Computed values

Pca2_1 ZrO2 (101) slab in vacuum (8 cation layers), 1 × (2 F in place of one O) on each side of the 37 Å² cell, polar c-axis, sides named by the as-cut polarization direction by one-shot HSE06 on r2SCAN+rVV10 orbitals and geometries (remark: not checked against measurements; the film left that phase as it relaxed, and what it became depends on the search; the k-mesh can miss a band edge) -> ionisation energy of the positively polarised face 8.86 eV, ionisation energy at the polarisation's negative face 8.85 eV, EA of the positively polarized surface 3.30 eV, electron affinity χ of the negatively poled surface 3.29 eV, calculated electronic band gap (counting any surface states) 5.6 eV
amorphous Si3N4 with 4.3 NH2 and 4.3 NH per 100 Å² of surface, tetrakis(dimethylamido)hafnium adsorbed on a full inhibitor layer of butylamine (bound by BuNH2 → C4H11N*; 1.7 per nm²), 1.16 nm² supercell by transition-state theory on optB88-vdW//r2SCAN+rVV10 (remark: not checked against measurements; one patch of a glass that a learned potential made; the reference layer relaxed to a lower form; the slab has a lower form; with estimated vibrations) -> Arrhenius activation energy for molecular desorption (250 °C) 1.35 eV, log10(k_des/s⁻¹) for molecular desorption at 150 °C 7.9, log10(k_des/s⁻¹) for molecular desorption at 250 °C 11.0, log10(k_des/s⁻¹) for molecular desorption at 350 °C 13.1
gaseous CoCl2(NH3), name: amminedichlorocobalt by ωB97X-D3(BJ) -> q_Hirshfeld(Co) 0.35 e, Hirshfeld partial charge on each chlorine atom -0.32 e, Hirshfeld ligand charge q(NH₃) 0.30 e, Hirshfeld spin density on Co 2.69, integrated spin density on each Cl atom (Hirshfeld partitioning) 0.13, NH3 Hirshfeld spin population 0.07
3C-SiC (F-43m), Ta on Si's site, charge +1, no free-carrier scattering, 1e20 defects/cm³, 300 K, relaxation-time approximation by PBEsol (partly with r2SCAN force constants) + T-matrix and Boltzmann transport (remark: the same calculation in r2SCAN missed its lab check on dopants that give free carriers; the defect's scattering is probably a little low; from a small supercell, whose images affect the defect strongly) -> frequency up to which the spectral thermal conductivity integrates to 50% of κ_lat 6.1 THz, phonon mean-free-path threshold below which 50% of heat conduction occurs 83 nm